## tetragonal KAuZn<sub>3</sub> [I4mm, #107]
r2SCAN results
average volume per atom: 21.4 Å³ per atom

## orthorhombic Cs<sub>2</sub>SiAs<sub>2</sub> [Ibam, #72]
r2SCAN, of the electrons alone, at long wavelengths results
birefringence magnitude: 0.524
index of refraction (n): 2.367

## rhombohedral CsICl<sub>2</sub> [R-3m, #166]
an independent-particle absorption spectrum (r2SCAN+rVV10, shifted to HSE06's gap) results
ε<sub>∞</sub> (IPA): 3.74
spread in the absorption edge across light polarizations: 0.00 eV
calculated absorption onset offset E<sub>onset</sub> − E<sub>g</sub>: 0.33 eV

## tetragonal VMo<sub>2</sub>P [I-42m, #121]
r2SCAN results
calculated density: 8.15 g/cm^3
energy above the convex hull of competing phases: 40 meV atom⁻¹
cohesive energy per atom: 5.30 eV per atom
electronic density of states at the Fermi level N(E<sub>F</sub>): 0.56 per eV per atom